Computed values

## copper in Fm-3m, I atom adsorption on the (111) surface, unreconstructed vicinal (332) surface, close-packed B-type steps (triangular microfacet), terrace width 11.7 Å, one I atom per 7.6 Å of step length
RPBE on rescaled PBEsol geometries results
remark: the same calculation in r2SCAN+rVV10 missed its lab check
E_terrace − E_step (total energies at the most stable site of each kind, positive if the step is preferred): 0.23 eV
change in step energy per unit length on moving I from the terrace to the step: -30 meV/Å
log10 of the step-to-terrace site occupancy ratio (most stable site of each, dilute Boltzmann estimate at 25 °C): 3.9
log10 of the step-to-terrace site occupancy ratio (most stable site of each, dilute Boltzmann estimate at 200 °C): 2.5
log10 of the step-to-terrace site occupancy ratio (most stable site of each, dilute Boltzmann estimate at 400 °C): 1.7

## Co in Fm-3m, adsorbed atomic F on the (111) surface, unreconstructed, with the B step (close-packed, with a triangular microfacet), on the vicinal (332) surface with terraces 11.3 Å wide, one F per 7.3 Å of step
RPBE on rescaled PBEsol geometries results
remark: the same calculation in r2SCAN+rVV10 missed its lab check
E_terrace − E_step (total energies at the most stable site of each kind, positive if the step is preferred): 0.56 eV
change in step energy per unit length on moving F from the terrace to the step: -75 meV/Å
log10 of the step-to-terrace site occupancy ratio (most stable site of each, dilute Boltzmann estimate at 25 °C): 9.5
log10 of the step-to-terrace site occupancy ratio (most stable site of each, dilute Boltzmann estimate at 200 °C): 6.0
log10 of the step-to-terrace site occupancy ratio (most stable site of each, dilute Boltzmann estimate at 400 °C): 4.2

## rhodium in Fm-3m, indium as a solute on the (111) face, unreconstructed vicinal (332) surface, close-packed B-type steps (triangular microfacet), terrace width 12.3 Å, one In atom per 8.0 Å of step length
RPBE on rescaled PBEsol geometries results
remark: the same calculation in r2SCAN+rVV10 missed its lab check
E_terrace − E_step (total energies at the most stable site of each kind, positive if the step is preferred): 0.29 eV
change in step energy per unit length on moving In from the terrace to the step: -36 meV/Å
log10 of the step-to-terrace site occupancy ratio (most stable site of each, dilute Boltzmann estimate at 25 °C): 5.0
log10 of the step-to-terrace site occupancy ratio (most stable site of each, dilute Boltzmann estimate at 200 °C): 3.1
log10 of the step-to-terrace site occupancy ratio (most stable site of each, dilute Boltzmann estimate at 400 °C): 2.2

## Mo in Im-3m, solute Mg on the (110) surface, unreconstructed, with the step along [1-11], on the vicinal (5 4 -1) surface with terraces 11.5 Å wide, one Mg per 8.1 Å of step
r²SCAN+rVV10 on rescaled PBEsol geometries results
remark: this method missed its lab check
E_terrace − E_step (total energies at the most stable site of each kind, positive if the step is preferred): 0.49 eV
change in step energy per unit length on moving Mg from the terrace to the step: -60 meV/Å
log10 of the step-to-terrace site occupancy ratio (most stable site of each, dilute Boltzmann estimate at 25 °C): 8.3
log10 of the step-to-terrace site occupancy ratio (most stable site of each, dilute Boltzmann estimate at 200 °C): 5.3
log10 of the step-to-terrace site occupancy ratio (most stable site of each, dilute Boltzmann estimate at 400 °C): 3.7

## aluminum in Fm-3m, H atom adsorption on the (111) surface, unreconstructed vicinal (332) surface, close-packed B-type steps (triangular microfacet), terrace width 13.1 Å, one H atom per 8.5 Å of step length
PBEsol results
remark: the same calculation in r2SCAN+rVV10 missed its lab check
E_terrace − E_step (total energies at the most stable site of each kind, positive if the step is preferred): 0.14 eV
change in step energy per unit length on moving H from the terrace to the step: -16 meV/Å
log10 of the step-to-terrace site occupancy ratio (most stable site of each, dilute Boltzmann estimate at 25 °C): 2.3
log10 of the step-to-terrace site occupancy ratio (most stable site of each, dilute Boltzmann estimate at 200 °C): 1.5
log10 of the step-to-terrace site occupancy ratio (most stable site of each, dilute Boltzmann estimate at 400 °C): 1.0